According to r2SCAN on HSE06 geometries, the vacancy-S pair (VGe–SGe) in Ge-I (at the measured lattice, charge -1, spin 1/2, about Cs symmetry, nucleus: Ge with 3 Ge at 2.48 to 2.53 Å, with the most spin, mean of 2 alike) (remark: probably depends on the cell's size; sensitive to the k-mesh; the isotropic part lacks core polarization) has an isotropic hyperfine coupling A_iso of the ⁷³Ge nucleus of -168 MHz and a ⁷³Ge axial hyperfine parameter b (defined by A∥ = a + 2b) of -6.22 MHz.